cubic HfSrF₆ [Fm3̄m], initial symmetry R3̄ by GGA-PBEsol → energy relative to the Fm3̄m phase 0.00 meV per atom
tetragonal W₃Nb [P4/mmm] by HSE (remark: doubtful: it includes the strain energy of another functional's geometry) → energy relative to the Fm3̄m phase 5.97 meV per atom
hexagonal InNi₂Mg [P6₃/mmc] by HSE (remark: doubtful: it includes the strain energy of another functional's geometry) → energy relative to the Fm3̄m phase 67.60 meV per atom
hexagonal Au₂ScMg [P6₃/mmc] by HSE12 (remark: doubtful: it includes the strain energy of another functional's geometry) → energy relative to the Fm3̄m phase 29.79 meV per atom
tetragonal lithium oxide [P4₂/mnm], initial symmetry P42/mnm by PET-OMat-S (machine-learned potential) → energy relative to the Fm3̄m phase 50.77 meV per atom
rhombohedral AuSr₂P [R3̄m] by WC (remark: doubtful: it relaxed to a cell whose proportions differ from the given one's by over 8%) → energy relative to the Fm3̄m phase 113.3 meV per atom
L12 AlCu₃ by EAM (force field) → energy relative to the Fm3̄m phase -129.4 meV per atom